Computed values

r2SCAN meta-GGA run on ZnAu3Ca2Si4 in P-4m2, no. 115 finished: D_calc = 7.60 g cm⁻³
r2SCAN meta-GGA run on Cu5F8 in C2/m, no. 12 finished: D_calc = 4.64 g cm⁻³
r2SCAN meta-GGA run on Ti2V2Al3 in Cmmm finished: D_calc = 4.39 g cm⁻³
r2SCAN+rVV10 run on C30H30O6S2 in C2 finished: D_calc = 1.44 g cm⁻³
r2SCAN meta-GGA run on Sn3Pd4CaBa2 in P-4m2, no. 115 finished: D_calc = 7.22 g cm⁻³
r2SCAN meta-GGA run on Y3FeCo8 in R-3m finished: D_calc = 7.45 g cm⁻³
r2SCAN+rVV10 run on MgTe in R-3m (remark: elastically unstable) finished: D_calc = 3.45 g cm⁻³; vs experiment: MgTe (wurtzite, P63mc): density 3.85 g/cm³
r2SCAN meta-GGA run on In2CuMg2 in Ibam, no. 72 (remark: elastically unstable) finished: D_calc = 5.39 g cm⁻³
r2SCAN meta-GGA run on Ru2La5Sb in I4/mcm, no. 140 finished: D_calc = 7.38 g cm⁻³
r2SCAN meta-GGA run on BiIn3Pt4Ba2 in P-4m2, no. 115 finished: D_calc = 10.7 g cm⁻³
r2SCAN+U run on NiMgF5 in C2/c, no. 15 finished: D_calc = 3.67 g cm⁻³
r2SCAN meta-GGA run on In3Ag4MgSr2 in P-4m2, no. 115 finished: D_calc = 6.39 g cm⁻³
r2SCAN+rVV10 run on C10H18O10Sr in P-1, no. 2 finished: D_calc = 1.84 g cm⁻³
r2SCAN meta-GGA run on CeAcBeN3 in P21/m finished: D_calc = 7.54 g cm⁻³
r2SCAN meta-GGA run on AgYGe2S6 in C2/c, no. 15 finished: D_calc = 3.84 g cm⁻³
r2SCAN meta-GGA run on Ru4UB4 in I4_1/acd, no. 142 finished: D_calc = 10.9 g cm⁻³
r2SCAN+rVV10 run on PaFrCl6 in R-3m, no. 166 finished: D_calc = 3.97 g cm⁻³
r2SCAN meta-GGA run on Sn3Co2 in R-3c, no. 167 (remark: elastically unstable) finished: D_calc = 8.12 g cm⁻³
r2SCAN+U run on lanthanum chromium oxide (LaCrO3) in Imma, no. 74 finished: D_calc = 6.75 g cm⁻³; vs experiment: LaCrO3 (perovskite, Pnma): density 6.773 g/cm³ (from unit-cell volume)
r2SCAN meta-GGA run on Zr5C4 in R-3m, no. 166 (remark: elastically unstable) finished: D_calc = 6.39 g cm⁻³
r2SCAN meta-GGA run on Al3Ga8 in C2/m, no. 12 finished: D_calc = 5.64 g cm⁻³
r2SCAN meta-GGA run on AuCu3-type UGe3 finished: D_calc = 9.98 g cm⁻³; vs experiment: density 10.245 g/cm³ (Cu3Au type, X-ray)
r2SCAN meta-GGA run on Pu2C3-type dilanthanum tricarbide finished: D_calc = 6.04 g cm⁻³; vs experiment: density 6.079 g/cm³ (X-ray density)
r2SCAN+rVV10 run on TeO2F2 in P4/mmm, no. 123 (remark: elastically unstable) finished: D_calc = 3.66 g cm⁻³